Simulation summary

Formula	Symmetry	Method	Maximum local moment m_max [Bohr magnetons]	Magnetisation μ_0M [T]	Absolute value of the spin polarization at E_F [%]	Lowest energy among non-FM spin configurations, referenced to FM [meV per magnetic atom]
Pt2Y2Gd3Sb	I-42m	DFT (PBE)	7.01	1.21	13	0.0